We ran DFT-PBE on Au in Im-3m and found that its density of states N(E) averaged over approximately EF ± 0.2 eV is 0.294 states/eV per atom and its ⟨vF⟩ is 13.67 10⁵ m/s.
When the (0 0 1) surface of rock-salt yttrium monoantimonide in Fm-3m (9.2-Å-thick slab) is calculated with r2SCAN+rVV10, the density of states N(E) averaged over approximately EF ± 0.2 eV is 0.084 states/eV per atom.
We ran rVV10 on Fe2P2S3Se3 in Cm and found that its density of states N(E) averaged over approximately EF ± 0.2 eV is 0.639 states/eV per atom, its spin polarisation near the Fermi level is -25.39 % and its max. atomic spin moment ms is 3.159 μ_B.
When the (11-20) surface of lutecium (Lu) in P6_3/mmc (10.5-Å-thick slab) is calculated with DFT-PBE, the density of states N(E) averaged over approximately EF ± 0.2 eV is 1.844 states/eV per atom.
We ran DFT (LDA) on titanium(III) oxybromide (TiOBr) in Pmmn and found that its density of states N(E) averaged over approximately EF ± 0.2 eV is 0.487 states/eV per atom.
When the (001) surface of Nb in Im-3m (13.2 Å film) is calculated with rev-vdW-DF2, the density of states N(E) averaged over approximately EF ± 0.2 eV is 1.088 states/eV per atom.
When the (1 0 0) surface of CaBGeP in P4/nmm (8.0-Å-thick slab) is calculated with DFT-PBEsol (remark: doubtful), the density of states N(E) averaged over approximately EF ± 0.2 eV is 0.274 states/eV per atom.
When the (1 0 1) surface of copper monoxide (CuO) in P4_2/mmc (5.0-Å-thick slab) is calculated with DFT-PBE, the density of states N(E) averaged over approximately EF ± 0.2 eV is 0.714 states/eV per atom.
We ran DFT-PBEsol on FePtPd2Ni2 in C2 and found that its density of states N(E) averaged over approximately EF ± 0.2 eV is 0.997 states/eV per atom, its spin polarisation near the Fermi level is -60.17 % and its max. atomic spin moment ms is 3.068 μ_B.
When the (1 0 0) surface of Cu3Mn2 in C2/m (11.0-Å-thick slab) is calculated with DFT-PBEsol, the density of states N(E) averaged over approximately EF ± 0.2 eV is 0.831 states/eV per atom, the spin polarisation near the Fermi level is -34.04 % and the max. atomic spin moment ms is 3.754 μ_B.
We ran DFT-PBEsol on the (110) surface of LiIn in Pm-3m (18.9 Å film) and found that its density of states N(E) averaged over approximately EF ± 0.2 eV is 0.325 states/eV per atom.
We ran AM05 on the (110) surface of TiTaRu2 in P4/mmm (6.5 Å film) (remark: doubtful) and found that its density of states N(E) averaged over approximately EF ± 0.2 eV is 0.756 states/eV per atom.